Compound & Symmetry & System & Method & Remark & Result \\
\hline
kyanite (Al2SiO5) & - & Cu-on-Si substitution (site 2 of 2), 1 out of 8 & r2SCAN & doubtful: the cell isn't fully relaxed & energy of substitution 10.17 eV \\
Zr4SiC2 & No. 63 & Cl-on-C substitution, 1 out of 8 & r2SCAN & - & density of states N(E) averaged over approximately EF ± 0.4 eV 0.422 states/eV per atom \\
Zr3Si3N8 & No. 146 & O-on-N substitution (next to 3 Zr), 1 out of 16 & r2SCAN & - & cell parameter a 9.235 Å; lattice constant c 6.707 Å; ⟨dNN⟩ (dopant site, 3-fold coordination) 2.000 Å; ΔV_atom/V_atom -0.309 % \\
FePtCu2 & No. 99 & (110) surface plane, 5.7-Å-thick slab & LDA & - & net magnetization 0.80 μ_B/atom \\
Sr2IrCoSi2 & No. 115 & Ru-on-Ir substitution, 1 out of 4 & PET-OMat-S (machine-learned potential) & - & energy of substitution 0.40 eV \\
RbTl3La2In2O8 & C2/m & - & MACE-MPA-0 (machine-learned potential) & doubtful: the cell and its end members may not have kept one structure & Rb2LaInO4–Tl2LaInO4 mixing energy (P2/m endmembers as reference) 5.522 meV per atom \\
LaYPt2 & No. 38 & (010) surface plane, 3.8-Å-thick slab & HISS & - & work function Φ 2.63 eV \\
AsO2 (arsenic dioxide) & No. 62 & 2D slab, 2-layer slab & LDA & - & VBM depth below vacuum 8.47 eV \\
Ti5Co7 & P-3m1 & - & PBEsol & - & aggregate shear-wave velocity VS 3.369 km s⁻¹; θD^el 487.2 K \\
Co2Ge3O8 & No. 12 & - & HSE06 & doubtful: two programs disagree under PBEsol & computed bandgap 3.62 eV \\
LuZn2 & No. 74 & (110) surface plane, 5.5-Å-thick slab & HSE06 & doubtful: it includes the strain energy of another functional's geometry & surface energy σ 1.49 J/m2 \\
ordered CdSnAs1.5Sb0.5 & No. 5 & neutral antisite Sn on the Sb sublattice, 32 atoms per supercell & r2SCAN & doubtful & total spin moment ms of the cell 0.222 μB; largest on-site spin moment 0.058 μB \\